{"compound": "trigonal WNbS3Se", "space_group": "#156", "method": "rVV10+SOC", "density of states N(E) averaged over approximately EF ± 0.2 eV [states/eV per atom]": 0.528}
{"compound": "tetragonal RuWMo4", "space_group": "#123", "system": "lattice fixed to that of Ta4WRu", "method": "optB88-vdW", "density of states N(E) averaged over approximately EF ± 0.2 eV [states/eV per atom]": 1.083}
{"compound": "Ti5Ni3", "space_group": "P4/mmm", "method": "WC", "density of states N(E) averaged over approximately EF ± 0.2 eV [states/eV per atom]": 1.082}
{"compound": "tetragonal AuPt5", "space_group": "#123", "method": "DFT-LDA", "density of states N(E) averaged over approximately EF ± 0.2 eV [states/eV per atom]": 1.483}